Computed values

formula	symmetry	theory	remark	net magnetization [μB/atom]
C15 HfNi2	Fd-3m	r²SCAN	-	0.00
ZrB	R-3m	r²SCAN+rVV10	-	0.00
tetragonal Ga2Ce5Ge	I4/mcm	r²SCAN	the magnetic order is undecided	0.91
tetragonal PbTi4	I4/m	r²SCAN	-	0.00
orthorhombic Ir2Tc	Cmcm	r²SCAN	-	0.00
cubic NiFe3Si	P213	r²SCAN	-	1.73
AgZn2InTe4	I-42m	HSE06+D3	-	0.00
orthorhombic Al6Ru	Cmcm	r²SCAN	-	0.00
K16Si8TeSe7S16	Cm	r²SCAN+rVV10	-	0.00
triclinic Al23B50	P-1	r²SCAN	-	0.00
Ni3Pt7	C2/m	r²SCAN	-	0.49
cubic YGd3O6	Ia-3	r²SCAN+rVV10	-	0.00
orthorhombic PtLa4O8	Cmmm	r²SCAN+U+rVV10	-	0.00
Th3Rh7Be2	R-3m	r²SCAN	-	0.00
cubic AlRuNd4	F-43m	r²SCAN+rVV10	4f moments left out	0.00
L12 Al3Y	-	r²SCAN	-	0.00
rhombohedral WGa15Zn8O32	R-3m	r²SCANh	the magnetic order is undecided	0.05
monoclinic Ru2Mo	C2/m	r²SCAN	-	0.00
MgTi(PO4)2	Pmc21	r²SCAN+U	-	0.00
kesterite SnZnNa2S4	-	r²SCAN	-	0.00
cubic In5CuS8	F-43m	r²SCAN	-	0.00
rhombohedral Pt2Nd3	R-3	r²SCAN+rVV10	4f moments left out	0.00
tetragonal ScAgBa2O4	P4/mmm	r²SCAN	-	0.00
rhombohedral Ba6MgHfB6O18	R-3	r²SCAN	-	0.00
tetragonal Ni2MgY2	P4/mbm	r²SCAN	-	0.00
orthorhombic Y5Ge2Sb2	Cmce	r²SCAN	the magnetic order is undecided	0.00
G-phase Co16Hf6Si7	-	r²SCAN	-	0.00
tetragonal IrGa3Hg8Cu4S16	I-4	r²SCAN	-	0.00
hexagonal ZnIrNb	P-62m	r²SCAN	-	0.00
trigonal HgTe	P3221	r²SCAN+rVV10	-	0.00
K2(NO2)(NO3)	P-1	r²SCAN	-	0.00
orthorhombic MgFe2O9P2	Pnma	r²SCAN+U	-	0.00